DFT (r2SCAN) gives Cs2PbSi (I-4c2) an incompressibility of 12 GPa.